Simulation summary

Compound; Symmetry; Case; Method; Remark; Result; experimental value
CIY; No. 12; -; DFT (LDA); -; average DOS within approximately ±0.4 eV of the Fermi level 0.256 states/eV per atom; -
Ti2CN; P4/mmm; neutral N vacancy, 32-atom cell; DFT-r2SCAN; -; average DOS within approximately ±0.4 eV of the Fermi level 0.292 states/eV per atom; -
CuO2Zn; No. 51; -; DFT-PBE; -; average DOS within approximately ±0.4 eV of the Fermi level 0.331 states/eV per atom; -
CoNi3Si8; No. 221; point defect Mn_Ni, 1 of 6 replaced; DFT-PBEsol; -; average DOS within approximately ±0.4 eV of the Fermi level 0.249 states/eV per atom; -
MnP-type palladium monogermanide; No. 62; (010) slab, 7.2 Å thick layer; revPBE; -; average DOS within approximately ±0.4 eV of the Fermi level 0.417 states/eV per atom; -
Hf2SSe2Te; P3m1; neutral S-on-Hf antisite (next to 3 Se and 3 Te), 24-atom cell; r²SCAN+D3(BJ); -; average DOS within approximately ±0.4 eV of the Fermi level 0.115 states/eV per atom; -
TiNbCo4; F-43m; neutral Nb-on-Ti antisite, 24-atom cell; DFT-PBE; -; "average DOS within approximately ±0.4 eV of the Fermi level 1.524 states/eV per atom; near-EF spin polarization -9.91 %; largest on-site spin moment 0.389 μ_B"; -
Hf5N7Zr2; No. 71; point defect O_N (site 3 of 4), x_O = 7.14%; DFT-PBEsol; -; average DOS within approximately ±0.4 eV of the Fermi level 0.293 states/eV per atom; -
BaPtSi; No. 198; point defect Au_Pt, 1 of 8 replaced; DFT-PBE; -; average DOS within approximately ±0.4 eV of the Fermi level 0.266 states/eV per atom; -
ordered Zr0.5Ti0.5Se2; No. 10; +2.4% biaxial strain in the (100) plane; DFT-r2SCAN; -; average DOS within approximately ±0.4 eV of the Fermi level 0.162 states/eV per atom; -
cadmium tin diarsenide; No. 166; point defect Ga_Sn, 1 of 7 replaced; optB88-vdW; -; average DOS within approximately ±0.4 eV of the Fermi level 0.518 states/eV per atom; -
W2GeSi3; Amm2; neutral Si vacancy (next to 5 Si and 5 W), 36-atom cell; rVV10; -; average DOS within approximately ±0.4 eV of the Fermi level 0.297 states/eV per atom; -
C2MoSi; No. 156; -; DFT-PBEsol; -; average DOS within approximately ±0.4 eV of the Fermi level 0.480 states/eV per atom; -
Ge2NiPt3Si2; No. 6; -; DFT-PBE; -; "average DOS within approximately ±0.4 eV of the Fermi level 0.298 states/eV per atom; excess enthalpy over a mechanical mixture of P21/m Ni2GeSi and P21/m Pt2GeSi -12.35 meV atom⁻¹"; -
Ba2CoWO6; Fm-3m; neutral Co interstitial, 30-atom cell; DFT (LDA); doubtful; "average DOS within approximately ±0.4 eV of the Fermi level 0.330 states/eV per atom; near-EF spin polarization -81.13 %"; -
gold; No. 225; -; DFT-PBEsol; -; "average DOS within approximately ±0.4 eV of the Fermi level 0.321 states/eV per atom; direction-averaged Drude plasma frequency 8.935 eV; bulk resistivity × MFP, directional mean 8.353 10⁻¹⁶ Ω m²"; plasma energy = 9 eV (Drude, interband term separate)